DFT results

1. amorphous In-Ga-Zn oxide (In:Ga:Zn = 4:1:1), O atom (neighbours In at 2.05 Å (which has 5 O), In at 2.11 Å (6 O), Zn at 2.16 Å (5 O), In at 2.19 Å (6 O)), defect-free, quenched sample 3, 1 eV broadening, energy scale calibrated to ZnO's measured peak: r2SCAN with a full core hole (remark: such values missed their lab check; a learned potential made the glass) onset of the O K-edge absorption (where the cross-section reaches 0.25 Mb) 531.62 eV, centroid of the O K-edge absorption (over 528 to 548 eV) 538.60 eV, peak energy of the O K-edge absorption (1st of 3 peaks) 533.0 eV, peak energy of the O K-edge absorption (2nd of 3 peaks) 540.2 eV, peak energy of the O K-edge absorption (3rd of 3 peaks) 545.6 eV
2. gas-phase reaction NiCl2 + H2 → NiHCl + HCl: PBE0-D3(BJ)//ωB97M-V (remark: not checked against measurements; the saddle lies below the separated products; oxidative addition wasn't searched) activation enthalpy at 298 K (one step, from separated reactants) 101.4 kJ/mol
3. amorphous InGaZnO4 generated with a cooling rate of 3 K/ps, O atom (neighbours Ga at 1.83 Å (which has 4 O), In at 2.07 Å (5 O), Zn at 2.31 Å (5 O); 2.54 Å from the defect) at interstitial H (charge -1; as H on metal; nearest metals Zn at 1.6 Å, Zn at 1.8 Å, Ga at 2.8 Å, Ga at 3.0 Å and In at 3.1 Å): r2SCAN meta-GGA (remark: not checked against measurements; a learned potential made the glass; usually not the lowest form at this charge; without the cell's charged background, about 0.2 eV higher per unit of positive charge; with the core hole its sign may differ) initial-state O 1s binding-energy shift (relative to its element's mean in the defect-free film) -0.63 eV, initial-state O 1s binding-energy shift (relative to the same atom without the defect) -0.73 eV
4. gas-phase reaction BiH3 → BiH + H2: PBE0-D3(BJ) (remark: not checked against measurements; the products need a change of spin) activation enthalpy at 298 K (one step) 104.3 kJ/mol, activation entropy at 298 K and 1 bar (one step) 8 J/(mol K)
5. pristine amorphous HfO2, reaction [C6H5N]H* + MoCl5 → [C6H5N]MoCl4* + HCl at a full inhibitor layer of aniline (bound by aniline → C6H6N* + H*; 1.7 per nm²), less one molecule per cell,, 1.19 nm² supercell, gas pressure 10 Pa: transition-state theory on rev-vdW-DF2//r2SCAN+rVV10 (remark: not checked against measurements; an upper limit; one patch of a glass that a learned potential made; other bonds change too; the reference layer relaxed to a lower form; with estimated vibrations) log10 of the net rate per site in s⁻¹, ignoring competing reactions (250 °C) 4.1, log10 of the net rate per site in s⁻¹, ignoring competing reactions (400 °C) 4.1, log10 of the net rate per site in s⁻¹, ignoring competing reactions (550 °C) 4.0
6. clean (111) facet of Pt, reaction Ru(C6H6)(chd) → C12H13Ru* + H* (by C-H scission; Ru(C6H6)(chd) = (benzene)(1,3-cyclohexadiene)ruthenium), 1.07 nm² periodic slab model: optB88-vdW//r2SCAN+rVV10 (remark: not checked against measurements; its electronic state is in doubt) reaction energy (from the separated reactants to the adsorbed products, with the surface annealed) -2.50 eV
7. cubic Mo (molybdenum) (Im-3m, cubic), freestanding 0.67 nm thick membrane with (110) surface orientation, made, 3-layer slab: PBEsol on rescaled r2SCAN geometries (remark: this method missed its lab check on elements' work functions) work function 4.80 eV
8. Si3H8(a) → SiH3SiH2(a) + SiH3(a), CoSi(100), Co/Si termination: harmonic transition-state theory on optB88-vdW//rev-vdW-DF2 (remark: the same calculation in rev-vdW-DF2 missed its lab check on barriers; an adsorbate has partly split; it probably has a faster way to split) log10 of the forward rate constant in s⁻¹ (200 °C) 8.8, log10 of the forward rate constant in s⁻¹ (300 °C) 9.5, log10 of the forward rate constant in s⁻¹ (400 °C) 10.0
9. B-tantalum(V) oxide, sodium at the tantalum position: HSE06 hybrid DFT (remark: this charge state isn't settled) distance from the Na atom to its nearest neighbour, O (charge -1) 2.15 Å, displacement of the Na atom from the lattice site (charge -1) 0.28 Å, distance from the Na atom to its nearest neighbour, O (charge -4) 2.12 Å, displacement of the Na atom from the lattice site (charge -4) 0.09 Å
10. α-cristobalite SiO2(101) with single silanols (one OH per surface Si) at 4.9 per nm², reaction O-Si(SiCl3)Cl2* + H2O + H2O → O-Si(SiCl3)Cl(OH)* + HCl + H2O (co-reactant's ligand exchange; following O-H* + Si2Cl6 → O-Si(SiCl3)Cl2* + HCl; the grafted Si is bonded to one O of the surface; SiCl3 = trichlorosilyl), 1.63 nm² simulation cell: transition-state theory on rev-vdW-DF2//r2SCAN+rVV10 (remark: r2SCAN+rVV10 missed its lab check on barriers; the products lie above the transition state) log10 of the rate constant of crossing the barrier in s⁻¹ (from the adsorbed state, 100 °C) 3.3, log10 of the rate constant of crossing the barrier in s⁻¹ (from the adsorbed state, 200 °C) 4.9, log10 of the rate constant of crossing the barrier in s⁻¹ (from the adsorbed state, 300 °C) 5.9, log10 of the rate constant of crossing the barrier in s⁻¹ (from the adsorbed state, 400 °C) 6.6
11. polar orthorhombic (Pca21) Hf0.5Zr0.5O2 with La on 3.12% of the cation sites, Y on 3.12% of the cation sites and compensating vacancies on 1.56% of the O sites, stress-free, one quasi-random Hf15Zr15LaYO63 cell: r2SCAN meta-GGA (remark: not checked against measurements) lattice constant a 5.284 Å, lattice constant b 5.068 Å, lattice constant c 5.111 Å
12. amorphous Si2N2O with 1.7 NH2, 3.4 OH and 3.4 NH per nm², reaction BuSH → SBu* + H* (by S-H scission, opening one of the surface's Si-N bonds; BuSH = butanethiol), 1.18 nm² cell, gas at 10 Pa: transition-state theory on r2SCAN+rVV10 (remark: this method missed its lab check on sticking probabilities; its edge-sharing tetrahedra may be unusually reactive; one patch of a glass that a learned potential made; the slab has a lower form; with estimated vibrations) log10 of the prefactor of the reaction from the adsorbed state in s⁻¹ (250 °C) 11.5, log10 of the rate constant of the reaction from the adsorbed state in s⁻¹ (250 °C) -3.2